First-principles data

We ran PBEsol on the MoCo8(001) surface in I4/mmm (7.0 Å thick film) (remark: doubtful) and found that its work function is 4.73 eV.
We ran PBEsol on neutral O at an interstitial site (O_i) in SrPt3Si2 in P6_3/mmc (simulation box of 36 atoms) (remark: doubtful) and found that its density of states within about 0.4 eV of the Fermi level is 0.416 states/eV per atom.
We ran PBEsol+D3 on a free-standing 2D crystal of BiIn2SbTe6 in Pm (2-layer) (remark: doubtful: the gap is so narrow that the bands may be crossed or inverted) and found that its calculated band gap is 0.12 eV.
When Ta4TiVO12 in Cm is calculated with vdW-DF2 (remark: doubtful: it includes the strain energy of another functional's geometry), the formation energy is -3.16 eV/atom.
When Ta on the Y site (TaY) in Y2RuNi in P4/mmm (1/16 substitution) is calculated with r2SCAN, the density of states within about 0.4 eV of the Fermi level is 0.489 states/eV per atom.
When a neutral Mn vacancy (VMn) in MnPt5P in P4/mmm (simulation box of 28 atoms) is calculated with vdW-DF2, the density of states within about 0.4 eV of the Fermi level is 0.590 states/eV per atom, the spin polarisation near the Fermi level is 26.18 %, the net spin moment of the cell is 12.83 μB and the largest spin moment on one atom is 3.797 μB.
We ran LDA on a neutral Al vacancy (VAl) (site 3 of 3) in MgLa3Al2 in P-3m1 (supercell size: 48 atoms, reference: pure elements) (remark: doubtful: it includes the strain energy of another functional's geometry) and found that its formation energy is 1.53 eV.
When the MgLaRhSi2(100) surface in I-4m2 (8.2 Å thick film) is calculated with HISS, the work function is 3.46 eV.
When BaIn3Bi2 in C2/m is calculated with PBEsol, the density of states within about 0.4 eV of the Fermi level is 0.406 states/eV per atom.
We ran HSE06 on the MgZn3SeTe3(010) surface in Cm (6.4 Å thick film) and found that its electron affinity is 3.06 eV.
When Te on the Bi site (TeBi) in ullmannite-type IrBiSe (1/8 substitution) is calculated with r2SCAN, the calculated widest gap near the Fermi level is 0.672 eV and the calculated gap between filled and empty levels is 0.000 eV.
When neutral antisite Hf on the Y sublattice (HfY) (site 1 of 2) in CaY2HfP4 in P2/m (supercell size: 32 atoms, reference: pure elements) is calculated with r²SCAN+SOC (remark: doubtful: it includes the strain energy of another functional's geometry), the formation energy is 1.39 eV.
We ran r2SCAN on LiLaO2 in P4/nmm (remark: doubtful) and found that its hole mass (harmonic mean over directions) is 1.842 m_e.
When Cr on the Ni site (CrNi) in 2H-barium nickel trioxide (1/6 substitution) is calculated with HSE06, the lattice constant a is 5.663 Å, the lattice constant c is 4.778 Å, the mean distance from the doped site to its 6 nearest neighbours is 1.899 Å and the change in volume per atom is 0.686 %.
When the Ir4CuGa3(100) surface in I4/mmm (4.2 Å thick film) is calculated with r2SCAN, the surface energy is 1.99 J/m2.
When CsRbAg6Te4 in C2/m is calculated with PBEsol, the hole mass (harmonic mean over directions) is 0.464 m_e, the shear modulus (Hill average) is 7.26 GPa, the Young's modulus (Hill average) is 18.16 GPa, the highest zone-centre vibration of the computed cell is 230.2 cm⁻¹, the energy of mixing from RbAg3Te2 and CsAg3Te2 in the P-3m1 structure is 1.020 meV/atom and the Poisson's ratio (Hill average) is 0.251.
We ran r2SCAN on Sn substituting for V in TiVMo6 in P4/mmm (1 in 4) and found that its substitution energy is 1.41 eV.
When Sn on the In site (SnIn) (site 4 of 4) in ScIn4N5 in Cm (1/12 substitution) is calculated with r²SCAN+D3(BJ), the substitution energy is 0.44 eV.
We ran r²SCAN+D3(BJ) on a sheet of AuInTe2 in Pccm (1 layer) and found that its cleavage energy is 0.33 J/m2.
When a neutral Sr vacancy (VSr) (5-fold site) in Sr5Sn3 in Fmmm (simulation box of 32 atoms) is calculated with r2SCAN (remark: doubtful: the moment doesn't fit the electron count, so bands are partly filled on this k-mesh), the calculated gap between filled and empty levels is 0.000 eV.
When a neutral As vacancy (VAs) (next to 3 Al and 1 In) in InGaAlAs3 in P3m1 (simulation box of 24 atoms) is calculated with LDA (remark: doubtful: the moment doesn't fit the electron count, so bands are partly filled on this k-mesh), the net spin moment of the cell is 0.554 μB and the largest spin moment on one atom is 0.100 μB.
When Te on the Br site (TeBr) in Ac2PH2Br in P-3m1 (1/4 substitution) is calculated with HSE06, the calculated widest gap near the Fermi level is 2.185 eV and the calculated gap between filled and empty levels is 0.000 eV.
We ran r2SCAN on the Ti4InGeN2(11-20) surface in P-6m2 (7.6 Å thick film) and found that its calculated band gap is 0.00 eV.
When the (100) surface of La3Ni in Pnma (7.0 Å film) is calculated with r2SCAN, the work function is 2.84 eV.
When a neutral Ba vacancy (VBa) (site 1 of 2) in Ba3Ti2MnO9 in P-3m1 (supercell size: 45 atoms, reference: pure elements) is calculated with vdW-DF2 (remark: doubtful: it includes the strain energy of another functional's geometry), the formation energy is 8.09 eV.
When a neutral Ta vacancy (VTa) (next to 8 Ta) in Ta3W in P4/mmm (W-rich limit, 32-atom supercell) is calculated with MS1 (remark: doubtful: it includes the strain energy of another functional's geometry), the formation energy is 3.00 eV.
When Ni on the Cu site (NiCu) in NbCo2Cu in Fm-3m (1/8 substitution) is calculated with vdW-DF-cx (remark: doubtful: it includes the strain energy of another functional's geometry), the substitution energy is 0.00 eV.
When the La6RhCo2(11-20) surface in P-31m (13.9 Å thick film) is calculated with PET-OMat-S (machine-learned potential), the surface energy is 0.66 J/m2.
When a film with its surfaces parallel to the (001) planes of plumbous chloride (PbCl2) (about 9 Å thick, with fluorine in place of the outermost chlorine) is calculated with r²SCAN+rVV10, the ionization potential is 6.70 eV.
We ran r²SCAN+D4 on a neutral Ga vacancy (VGa) (site 2 of 3) in Ga2AlN3 in P-4m2 (simulation box of 48 atoms) and found that its net spin moment of the cell is 1.008 μB and its largest spin moment on one atom is 0.222 μB.
When Ta3Mo in Fm-3m is calculated with vdW-DF3-opt2, the density of states within about 0.2 eV of the Fermi level is 1.088 states/eV per atom and the mean Fermi velocity is 6.015 10⁵ m/s.
We ran PET-MAD-S 1.6 (machine-learned potential) on MgHgTe2 in P3m1 and found that its volume is 34.7 Å³/atom.